Computed values

## wurtzite aluminium nitride, W_Al center, in the q = +3 charge state
DFT (r2SCAN) results
on-site IFC of W (softest axis): 44.0 eV/Å²
on-site force constant of W along the intermediate principal axis: 53.4 eV/Å²
on-site force constant of W along the stiffest direction: 53.4 eV/Å²

## diamond cubic elemental silicon, W_Si center, uncharged, 2 unpaired e⁻
DFT (r2SCAN) results
isotropic on-site force constant of W: 16.4 eV/Å²